Computed values

crystal  symmetry  case  lab value  method  WF [eV]
ω-zirconium(0001)  P6/mmm  14.5 Å thin film  Zr (P63/mmc): work function = 4.21 eV (polycrystal, thermionic)  rVV10  3.8